PBE run on Ta (Im-3m, #229), (110)-oriented surface, film thickness 14.1 Å finished: mean density of states in a window of roughly ±0.2 eV centred on EF = 1.325 states/eV per atom
PBE run on MoNi (P4/mmm, #123) (remark: doubtful: it includes the strain energy of another functional's geometry) finished: E_form = 0.03 eV atom⁻¹